Simulation summary

At the PBEsol on rescaled r²SCAN geometries level, I trapped at a vacancy in Pt [Fm-3m] (I next to 12 Pt) (remark: not checked against measurements; run without spin, though r2SCAN would give the crystal moments; the small cell strains the interstitial, raising its energy) shows a vacancy trapping energy of interstitial iodine neglecting zero-point energy (positive when trapping is favorable) of 6.45 eV and a trapping energy of interstitial iodine at the vacancy (positive if trapping is favourable, including r2SCAN zero-point energy) of 6.47 eV.